DFT results

Q: What does G0W0@r2SCAN, before the exciton give for MoO3 (space group P63/m)?
A: The computed G0W0 band gap without excitonic effects is 4.95 eV.

Q: What does G0W0@r2SCAN, before the exciton give for NaLiSi2C4 (space group P3m1)?
A: The computed G0W0 band gap without excitonic effects is 2.77 eV.

Q: What does G0W0@r2SCAN, before the exciton give for monoclinic Sb2O6S (space group #5)?
A: The computed G0W0 band gap without excitonic effects is 6.02 eV.

Q: What does G0W0@r2SCAN, before the exciton give for cubic AgNa3Cl4 (space group #221)?
A: The computed G0W0 band gap without excitonic effects is 4.26 eV.

Q: What does G0W0@r2SCAN, before the exciton give for orthorhombic WCs2O4 (space group #62)?
A: The computed G0W0 band gap without excitonic effects is 7.60 eV.

Task: estimate the G0W0@r2SCAN, before the exciton result for orthorhombic GaBF4 (space group #60).
Answer: computed G0W0 band gap without excitonic effects 8.58 eV

Q: What does G0W0@r2SCAN, before the exciton give for tetragonal CdZnS4C4N4 (space group #82)?
A: The computed G0W0 band gap without excitonic effects is 5.81 eV.

Q: What does G0W0@r2SCAN, before the exciton give for trigonal Mg5Li2Ge2Te8 (space group #164)?
A: The computed G0W0 band gap without excitonic effects is 1.69 eV.